Computed values

- Zn2SnO4 (P4122) with W/(W+Sn) = 6.25% (7.7×10²⁰ cm⁻³), periodically repeated neutral dopants, lattice constants fixed at the undoped r2SCAN values, no SOC: r²SCAN (remark: not checked against measurements; dopant states pin the Fermi level, so the carrier count is an estimate) shift of the valence band edge on doping (aligned at the host's cores) -0.034 eV, spectral weight kept by the valence band edge 96 %, share of the valence band edge on W 0.0 %, spin splitting of the valence band edge (minority minus majority) 0.003 eV, shift of the conduction band edge on doping (aligned at the host's cores) 0.022 eV, spectral weight kept by the conduction band edge 77 %
- C replacing one Si atom near the interface of the HfO2/Si(001) stack after H addition, in the silicon, 3.2 Å away from interface 1 with HfO2, top (001) face: HSE06 (remark: one site in one model) net spin moment (charge state -1) 0.00 μB